Computed values

At the SevenNet-l3i5 (machine-learned potential) level, intermetallic Ni<sub>3</sub>Pd in Fm-3m shows a volume of 12.0 Å³/atom.

According to MACE-MPA-0+D3(BJ) (machine-learned potential), Al1 Ga1 O8 P2 in C2 has a formation energy of -2.57 eV/atom.

At the GGA-PBE level, Fe<sub>2</sub>GaSb (iron gallium antimonide) in P2<sub>1</sub> (-1.6% equibiaxial strain in (001)) shows a density of states within about 0.2 eV of the Fermi level of 0.927 states/eV per atom, a spin polarisation near the Fermi level of -54.44 %, a largest spin moment on one atom of 1.799 μB, an energy relative to the unstrained cell of 4.839 meV/atom and a mean in-plane stress, positive in tension of -3.181 GPa.

At the SevenNet-0 (machine-learned potential) level, AuBS2 in P3m1 shows a formation energy of 0.08 eV/atom.

According to PBE+U, Ag<sub>6</sub>CrO<sub>5</sub> (silver chromium oxide) in Cmcm has a volume of 13.8 Å³/atom.

At the r²SCAN+D3(BJ) level, Re1 S1 Sn1 Te3 in P3m1 (pressurized to 2 GPa) shows a lattice constant a of 3.527 Å, a lattice constant c of 13.84 Å, a density of 8.018 g/cm³, a mean distance to the nearest neighbour of 2.784 Å and a mean distance from the Sn site to its 3 nearest neighbours of 2.571 Å.

At the HSE06 level, As5 In6 P1 in P3m1 shows a calculated band gap of 0.50 eV.

According to SevenNet-l3i5 (machine-learned potential), intermetallic TiNiAl in Amm2 has a volume of 14.0 Å³/atom.